Computed values

DFT (r2SCAN) gives Bi1 K1 Se2 (R3m, rhombohedral) a static dielectric constant of 38.